ZrC (zirconium carbide) [Fm-3m], vacancy-assisted Sb migration, replacing zirconium, with a zirconium-site vacancy as its partner | DFT-r2SCAN (remark: not checked against measurements) | solute-vacancy binding energy (positive if they attract) 2.44 eV
VN (vanadium nitride) [P-6m2], vacancy-assisted Ga migration, replacing vanadium, with a vanadium-site vacancy as its partner | RPBE on r2SCAN geometries (remark: not checked against measurements; a structure wasn't relaxed in its final electronic state) | solute-vacancy binding energy (positive if they attract) 0.53 eV
C1 N1 Ti2 [I4_1/amd], vacancy-assisted Fe migration, ordered alloy, substitutional on the Ti site, paired with a Ti vacancy | optB86b-vdW on r2SCAN geometries (remark: not checked against measurements) | solute-vacancy binding energy (positive if they attract) 0.16 eV
TiB2 (titanium diboride) [P6/mmm], vacancy-assisted Be migration, replacing titanium, with a titanium-site vacancy as its partner | DFT-r2SCAN (remark: not checked against measurements; may not be converged with the cell's size) | solute-vacancy binding energy (positive if they attract) 0.01 eV
Ti5Si3 (pentatitanium trisilicide) [P6_3/mcm], vacancy-assisted Bi migration, replacing titanium, with a titanium-site vacancy as its partner | DFT-r2SCAN (remark: not checked against measurements) | solute-vacancy binding energy (positive if they attract) 0.43 eV
MoP (molybdenum phosphide) [P-6m2], vacancy-assisted Bi migration, replacing molybdenum, with a molybdenum-site vacancy as its partner | RPBE on r2SCAN geometries (remark: not checked against measurements; a structure wasn't relaxed in its final electronic state) | solute-vacancy binding energy (positive if they attract) 0.48 eV
Ta2C (tantalum hemicarbide) [P-3m1], vacancy-assisted Pt migration, replacing tantalum, with a tantalum-site vacancy as its partner | optB86b-vdW on r2SCAN geometries (remark: not checked against measurements; the host rearranges differently round the pair and the lone vacancy) | solute-vacancy binding energy (positive if they attract) 1.08 eV
NiSi2 (nickel disilicide) [Fm-3m], vacancy-assisted Ga migration, replacing silicon, with a silicon-site vacancy as its partner | DFT-r2SCAN (remark: not checked against measurements) | solute-vacancy binding energy (positive if they attract) -0.06 eV
TaSi2 (tantalum disilicide) [P6_222], vacancy-assisted Os migration, replacing tantalum, with a tantalum-site vacancy as its partner | PBEsol on r2SCAN geometries (remark: not checked against measurements) | solute-vacancy binding energy (positive if they attract) 0.38 eV
RhSi (rhodium silicide) [Pnma], vacancy-assisted Mo migration, Rh sublattice, paired with V_Rh, lattice parameters b < a < c | DFT-r2SCAN (remark: not checked against measurements) | solute-vacancy binding energy (positive if they attract) 0.25 eV
RuSi (ruthenium monosilicide) [Pm-3m], vacancy-assisted Cd migration, replacing ruthenium, with a ruthenium-site vacancy as its partner | RPBE on r2SCAN geometries (remark: not checked against measurements; may not be converged with the cell's size) | solute-vacancy binding energy (positive if they attract) 0.29 eV
WC (tungsten carbide) [P-6m2], vacancy-assisted Sn migration, replacing tungsten, with a tungsten-site vacancy as its partner | RPBE on r2SCAN geometries (remark: not checked against measurements) | solute-vacancy binding energy (positive if they attract) 0.82 eV
NbN (niobium nitride) [P-6m2], vacancy-assisted Ag migration, replacing niobium, with a niobium-site vacancy as its partner | DFT-r2SCAN (remark: not checked against measurements) | solute-vacancy binding energy (positive if they attract) 0.50 eV
HfN [Fm-3m], Bi migration by the vacancy mechanism, on Hf's site, paired with a vacancy of Hf | DFT-r2SCAN (remark: not checked against measurements) | solute-vacancy binding energy (positive if they attract) 0.33 eV
Ru1 Ti1 [Pm-3m], vacancy-assisted Be migration, replacing ruthenium, with a ruthenium-site vacancy as its partner | PBEsol on r2SCAN geometries (remark: not checked against measurements; a structure wasn't relaxed in its final electronic state) | solute-vacancy binding energy (positive if they attract) 0.01 eV
TiAlN2 [I41/amd], Ga migration by the vacancy mechanism, an ordered alloy, on N's site, paired with a vacancy of N | DFT-r2SCAN (remark: not checked against measurements) | solute-vacancy binding energy (positive if they attract) 1.11 eV